Simulation summary

1. Cs2HfGe2O6 (R-3m): r²SCAN+rVV10 formation energy from the elements -2.39 eV per atom
2. tetragonal Al5GaMgSc (P4/mmm, No. 123): DFT (PBEsol) formation energy from the elements -0.22 eV per atom
3. tetragonal ZnHgMg2Se4 (I-42m, No. 121): r²SCAN+rVV10 formation energy from the elements -0.98 eV per atom
4. trigonal ZnCdHg (P3m1, No. 156): r²SCAN+rVV10 formation energy from the elements 0.09 eV per atom